At the HSE06 level, Si on Ge's site in free-standing monolayer GeSe (puckered) (remark: a charge is only barely stable) shows a most stable charge state for EF at midgap of 0.00 e, an upper limit of the stable charge-state range of 0.00 e and a minimum stable defect charge q_min of -2 e.
At the HSE06 level, Pt on S's site in free-standing monolayer 1T-SnS2 (remark: a further charge may be stable) shows a most stable charge state for EF at midgap of 0.00 e, an upper limit of the stable charge-state range of 2 e and a minimum stable defect charge q_min of 0.00 e.
At the dielectric-dependent range-separated hybrid r2SCAN level, substrate-free 1L 2H-MoSe2 with one Zr adatom shows a most stable charge state for EF at midgap of 1 e, an upper limit of the stable charge-state range of 2 e and a minimum stable defect charge q_min of -1 e.
According to dielectric-dependent range-separated hybrid r2SCAN, an adatom of F on free-standing monolayer MoS2 (2H) under 4% biaxial tension has a most stable charge state for EF at midgap of 1 e, an upper limit of the stable charge-state range of 1 e and a minimum stable defect charge q_min of -1 e.
According to HSE06, CH on Se's site in free-standing monolayer PdSe2 (pentagonal) (remark: a charge is only barely stable) has a most stable charge state for EF at midgap of -1 e, an upper limit of the stable charge-state range of 1 e and a minimum stable defect charge q_min of -1 e.
According to r2SCAN+rVV10, Y on B's site in free-standing monolayer h-BN has a most stable charge state for EF at midgap of 0.00 e.
At the HSE06 level, a titanium interstitial defect (Ti_{i}) in wurtzite beryllium oxide (P6_3mc, no. 186) (atoms exchanged with reservoirs of the pure elements) (remark: a lower state may be missing; the guest may have taken a host atom's site; a hybrid suits this metal reservoir poorly; not checked against measurements) shows a stable charge state q at midgap EF of 2 e, a formation energy at the VBM for charge state +3 of -5.13 eV, a formation energy at the VBM for charge state +2 of -1.52 eV and a formation energy at the VBM for charge state 0 of 10.21 eV.
At the dielectric-dependent range-separated hybrid r2SCAN level, Te on Se's site in free-standing monolayer MoSSe (Janus 2H) shows a most stable charge state for EF at midgap of 0.00 e and a sole thermodynamically stable charge of 0.00 e.
According to r2SCAN+rVV10, an adsorbed W atom on suspended monolayer WSe2 (2H phase) under 2% biaxial compression has a most stable charge state for EF at midgap of 0.00 e.
According to r2SCAN+rVV10, P substituting for O in free-standing monolayer BiOCl (remark: a further charge may be stable) has a most stable charge state for EF at midgap of 2 e.
According to r2SCAN+rVV10, Mg substituting for S in free-standing monolayer 2H-WS2 has a most stable charge state for EF at midgap of 0.00 e.
According to r2SCAN+rVV10, S site substituted by CO in free-standing 2D 1T-HfS2 has a most stable charge state for EF at midgap of 0.00 e.
At the rev-vdW-DF2 level, In substituting for Si in free-standing monolayer WSi2N4 shows a most stable charge state for EF at midgap of -1 e.
At the rev-vdW-DF2 with HSE06 band edges level, a phosphorus-on-fluorine substitution (P_{F}) in α-calcium fluoride (atoms exchanged with reservoirs of the pure elements) (remark: not checked against measurements) shows a stable charge state q at midgap EF of 2 e.